First-principles data

AgPd$_2$W (space group P4/mmm, tetragonal); DFT (PBEsol); c$_{13}$: 154.9 GPa; c$_{33}$: 257.8 GPa; c$_{44}$: 96.03 GPa; ν$_{VRH}$: 0.319; polycrystalline P-wave velocity: 4.717 km s⁻¹; shear sound speed (polycrystalline): 2.432 km s⁻¹
V$_2$InLuO$_8$ (space group I$\bar{4}$, tetragonal); r2SCAN+D3(BJ)-ATM; highest zone-center phonon frequency of the computed cell: 839.3 cm-1; E$_{mix}$ (ref. LuVO$_4$ and InVO$_4$, both I41/a): 2.863 meV per atom
HgSrCs$_2$Cl$_6$ (space group Fm$\bar{3}$m, cubic); PET-MAD-S 1.6+D3(BJ) (machine-learned potential); mean atomic volume: 32.6 Å^3/atom
MoTeS4 (space group P2/m), +2% biaxial strain in the (100) plane; r2SCAN+rVV10; magnetization M: 0.33 μ_B/atom